Calculated properties

Within HSE06 on r²SCAN geometries, an O atom (bonded to 3 In and 1 Zn; 3.20 Å from the defect) at interstitial H (charge +1; as a hydroxyl; nearest metals In at 2.6 Å, In at 2.6 Å, In at 2.7 Å, In at 2.8 Å and In at 2.8 Å) in amorphous ternary oxide containing indium and zinc in a mole ratio of 1 to 1 (remark: such values missed their lab check; a learned potential made the glass; includes a lasting rearrangement of the glass) is found to have a quadrupole coupling C_Q of ¹⁷O of -2.52 MHz.
the reaction Cu(iPr-amd)* + O* → Cu* + CH3CH(CH3)NC(CH3)(O)NCH(CH3)CH3* on Cu(111) (iPr-amd: N,N'-diisopropylacetamidinate) was studied in harmonic transition-state theory on r²SCAN+rVV10//rev-vdW-DF2 (remark: the same calculation in rev-vdW-DF2 missed its lab check on barriers), where its log10 of the forward rate constant in s⁻¹ (200 °C, per site at unit coverages) equals -5.8, its log10 of the forward rate constant in s⁻¹ (300 °C, per site at unit coverages) equals -2.7, its log10 of the forward rate constant in s⁻¹ (400 °C, per site at unit coverages) equals -0.5 and its log10 of the backward rate constant in s⁻¹ (300 °C, per site at unit coverages) equals 11.8.
the reaction Ni(PF3)4(g) + 1/2 [AlCl3]2(g) + 3/2 H2(g) → NiAl(s) + 4 PF3(g) + 3 HCl(g) was studied in r²SCAN+rVV10//rev-vdW-DF2 (remark: this method missed its lab check, putting depositions too far uphill), where its electronic reaction energy equals 5.15 eV, its reaction free energy with each gas at 1 bar (200 °C) equals 1.91 eV, its reaction free energy with each gas at 1 bar (300 °C) equals 1.30 eV and its reaction free energy with each gas at 1 bar (400 °C) equals 0.69 eV.
Within harmonic transition-state theory on rev-vdW-DF2, the reaction CCC* → C2* + C* on Mo(321) (remark: this method missed its lab check on barriers) is found to have a log10 of the forward rate constant in s⁻¹ (200 °C) of 8.6, a log10 of the forward rate constant in s⁻¹ (300 °C) of 9.4, a log10 of the forward rate constant in s⁻¹ (400 °C) of 10.0 and a log10 of the backward rate constant in s⁻¹ (300 °C, per site at unit coverages) of 5.1.
Within r²SCAN+rVV10, one N2 molecule in densified amorphous SiO2 (at one cell's bottleneck, in a ring of 8 Si and 8 O atoms, centred 1.66 Å from the nearest atom of the undisturbed glass, closest contact N to O 2.49 Å) (remark: not checked against measurements; the glass is a bond-switching model) is found to have a barrier to permeation (highest point of the easiest path through the glass, relative to the free gas) of 1.74 eV, a barrier to diffusion (highest point of the easiest path through the glass, relative to the lowest site) of 1.90 eV and a zero-point correction to the barrier to permeation of 0.06 eV.
gaseous ZnCl2 (name: zinc dichloride) was studied in PBE0-D3(BJ)//ωB97X-D3(BJ) (remark: not checked against measurements), where its adiabatic ionization energy equals 11.44 eV, its vertical electron affinity equals 0.31 eV, its adiabatic electron affinity equals 1.14 eV and its anion vertical detachment energy equals 2.38 eV.
Within ωB97M-V//ωB97X-D3(BJ), the gas-phase dissociation GaBr3(SMe2)⁺ → GaBr2(SMe2) + Br⁺ (remark: not checked against measurements) is found to have a dissociation energy at 0 K of 6.07 eV.
an isolated neutral P–Bi atom pair (lowest electronic state found, unrestricted calculation) was studied in scalar-relativistic r²SCAN (remark: spin-contaminated, so the true ground state's may differ), where its net number of unpaired spins (0.5 Å apart) equals 2.
The reaction C5H13O2Si* → C3H7* + C2H6O2Si* at a full inhibitor layer of trimethoxy(propyl)silane (bound by Si(nPr)(OMe)3 → SiC5H13O2* + CH2O* + ½ H2; 2.0 per nm²) on bare W(110) (1.48 nm² cell) was studied in r²SCAN+rVV10 (remark: this method missed its lab check on layers' densities and losses; the products may lie far above their lowest places), where its reaction energy (to the adsorbed products) equals 1.09 eV.
Within PBE0-D3(BJ)//ωB97X-D3(BJ), gaseous Et2S2 (name: diethyl disulfide) is found to have a vertical ionization energy of 8.52 eV and an adiabatic ionization energy of 7.68 eV.
CH₃C(O)CHC(CH₂)O adsorbed on θ-CuAl₂(001) with Al termination was studied in optB88-vdW//rev-vdW-DF2 (remark: the same calculation in rev-vdW-DF2 missed its lab check), where its formation energy (against CH4(g), H2O(g) and H2(g)) equals 2.25 eV.
the (0001) facet of Ti₅Si₃, Si/Ti-terminated, with adsorbed Si atoms (lateral cell area: 1.44 nm²) was studied in rev-vdW-DF2 (remark: not checked against measurements; lies above a mixture of thinner and denser layers in rev-vdW-DF2), where its mean formation energy per adsorbate (14.6 per nm², against SiH4(g) and H2(g)) equals -0.37 eV.